DFT (PBEsol) gives the (110) facet of ZnFeTi₄ (P4/mmm) (film thickness 10.4 Å) a DOS within ~0.2 eV of E_F of 1.054 states/eV per atom.